{"formula": "InGaZnO4", "sg": "P2/m", "case": "interstitial O next to interstitial O, with its cations ordered, net spin 1 μB at charge +1 and 0 μB at charge 0", "xc": "DD-r2SCAN + one-dimensional multiphonon theory with HSE06 coupling", "remark": "one charge is never the lowest (negative U); the pair isn't bound at some charges; one vibration describes it poorly; the carrier changes its orbital on the way; other routes probably dominate; such values missed their lab check badly, and real capture can be far faster", "electron-capture cross section of the +1 charge state at 300 K, direct multiphonon process [cm²]": 7.8e-19}
{"formula": "rutile (titanium dioxide)", "case": "Ru dopant on a Ti site, total magnetization (μB): 3 for q = +1, 2 for q = 0, metastable minimum for q = +1", "xc": "HISS + one-dimensional multiphonon theory with HSE06 coupling", "remark": "depends on the cell's size; from an extrapolated curve; other routes probably dominate; depends on where the coupling is taken; such values missed their lab check badly, and real capture can be far faster", "electron-capture cross section of the +1 charge state at 300 K, direct multiphonon process [cm²]": 2.6e-21}
{"formula": "diamond cubic silicon", "sg": "Fd-3m, no. 227", "case": "pair made of an interstitial Fe atom and substitutional C, total magnetization (μB): 3 for q = +1, 2 for q = 0, metastable minimum for q = +1", "xc": "HISS + one-dimensional multiphonon theory with HSE06 coupling", "remark": "the pair isn't bound at some charges; other routes probably dominate; such values missed their lab check badly, and real capture can be far faster", "electron-capture cross section of the +1 charge state at 300 K, direct multiphonon process [cm²]": 1e-14}
{"formula": "α-alumina", "case": "pair made of a vacancy on the O sublattice and an Y dopant on an Al site, overall spin moment 1 μB when the defect charge is -1, 0 μB when it is -2", "xc": "r2SCAN + one-dimensional multiphonon theory with HSE06 coupling", "remark": "the spin is unsure; a lower electronic state was found; such values missed their lab check badly, and real capture can be far faster", "electron-capture cross section of the -1 charge state at 300 K, direct multiphonon process [cm²]": 9.2e-23}
{"formula": "zinc-blende SiGe", "sg": "F-43m, no. 216", "case": "pair made of an interstitial F atom and a vacancy on the Si sublattice, ordered-alloy cell, N↑ − N↓ equivalent to 1 μB with defect charge 0 and 2 μB with defect charge -1", "xc": "r2SCAN + one-dimensional multiphonon theory with HSE06 coupling", "remark": "the same atoms are lower as another defect; the spin is unsure; from an extrapolated curve; other routes probably dominate; such values missed their lab check badly, and real capture can be far faster", "hole-capture cross section of the -1 charge state at 300 K, direct multiphonon process [cm²]": 1.4e-18}
{"formula": "wurtzite GaN", "sg": "P63mc", "case": "S on N's site next to a vacancy of Ga, net spin 1 μB at charge -1 and 0 μB at charge -2", "xc": "HISS + one-dimensional multiphonon theory with HSE06 coupling", "remark": "such values missed their lab check badly, and real capture can be far faster", "electron-capture cross section of the -1 charge state at 300 K, direct multiphonon process [cm²]": 5.1e-22}
{"formula": "zinc-blende GaSb", "sg": "F-43m", "case": "O on Sb's site, net spin 0 μB at charge +1 and 1 μB at charge 0", "xc": "HSE06 + one-dimensional multiphonon theory", "remark": "one charge is never the lowest (negative U); one vibration describes it poorly; such values missed their lab check badly, and real capture can be far faster", "electron-capture cross section of the +1 charge state at 300 K, direct multiphonon process [cm²]": 1.9e-13, "electron-capture cross section of the +1 charge state at 150 K, direct multiphonon process [cm²]": 1.8e-13, "electron-capture cross section of the +1 charge state at 450 K, direct multiphonon process [cm²]": 2e-13, "nonradiative electron capture coefficient at 300 K, direct multiphonon emission, for a center initially in charge state +1 [cm³/s]": 1.2e-05, "local Arrhenius activation energy of the electron-capture cross-section σn at about 300 K, trap charge +1 before capture [eV]": 0.00}
{"formula": "β-silicon nitride", "case": "pair made of an interstitial H atom and Si on the N site, N site, CN = 3 (Si), d_avg = 1.74 Å, M = 1 μB (q = -1), 0 μB (q = -2), metastable at q = -1", "xc": "r2SCAN + one-dimensional multiphonon theory with HSE06 coupling", "remark": "one charge is never the lowest (negative U); the pair isn't bound at some charges; from an extrapolated curve; other routes probably dominate; such values missed their lab check badly, and real capture can be far faster", "hole-capture cross section of the -2 charge state at 300 K, direct multiphonon process [cm²]": 1.7e-20}
{"formula": "HfO2", "sg": "Pca21", "case": "W on Hf's site, net spin 0 μB at charge -4 and 1 μB at charge -5", "xc": "DD-r2SCAN + one-dimensional multiphonon theory with HSE06 coupling", "remark": "one charge is never the lowest (negative U); an unsure charge correction; the repulsion is overstated; such values missed their lab check badly, and real capture can be far faster", "electron-capture cross section of the -4 charge state at 300 K, direct multiphonon process [cm²]": 9.2e-22}
{"formula": "monoclinic gallium oxide", "case": "Os dopant on a Ga site, gallium site having 6 oxygen neighbours, mean distance 2.00 Å, excess of spin-up over spin-down worth 3 μB at charge +2 and 2 μB at charge +1", "xc": "r2SCAN + one-dimensional multiphonon theory with HSE06 coupling", "remark": "the host also self-traps holes; the repulsion is overstated; such values missed their lab check badly, and real capture can be far faster", "hole-capture cross section of the +1 charge state at 300 K, direct multiphonon process [cm²]": 6.6e-22}
{"formula": "MgO (magnesium oxide)", "sg": "Fm-3m, no. 225", "case": "Cu dopant on a Mg site, overall spin moment 1 μB when the defect charge is 0, 0 μB when it is -1", "xc": "HSE06 + one-dimensional multiphonon theory", "remark": "such values missed their lab check badly, and real capture can be far faster", "electron-capture cross section of the 0 charge state at 300 K, direct multiphonon process [cm²]": 8.2e-18, "electron-capture cross section of the 0 charge state at 150 K, direct multiphonon process [cm²]": 6.9e-18, "electron-capture cross section of the 0 charge state at 450 K, direct multiphonon process [cm²]": 1.4e-17, "nonradiative electron capture coefficient at 300 K, direct multiphonon emission, for a center initially in charge state 0 [cm³/s]": 1.6e-10, "local Arrhenius activation energy of the electron-capture cross-section σn at about 300 K, trap charge 0 before capture [eV]": 0.03}
{"formula": "zinc-blende CdTe", "sg": "F-43m", "case": "Re on Cd's site, net spin 0 μB at charge +1 and 1 μB at charge 0, in a metastable form at charge 0", "xc": "r2SCAN + one-dimensional multiphonon theory with HSE06 coupling", "remark": "a lower electronic state was found; other routes probably dominate; such values missed their lab check badly, and real capture can be far faster", "electron-capture cross section of the +1 charge state at 300 K, direct multiphonon process [cm²]": 1.1e-16}